Simulation summary

Q: What does LDA give for an antiparallel bilayer of H-WTe2 on HfS2 in AbC BaB stacking (stacking notation starts at the bottom, capitals mark anions, common in-plane lattice imposed on the layers) (remark: not checked against measurements; rough, as the gap is nearly or fully closed)?
A: The energy relative to AbC AcA stacking is 46.32 meV per unit cell, the d_int (distance between the layers' facing atomic planes) is 3.216 angstrom, the change in electrostatic potential from the bottom vacuum to the top vacuum is 412.5 mV, the ω_shear (rigid layers) is 8.0 1/cm and the interlayer breathing mode frequency in the rigid-layer approximation is 26.7 1/cm.